Compound  Symmetry  Theory  Magnetic moment [μB per atom]
GdSbBr6  C2  r2SCAN+rVV10  0.88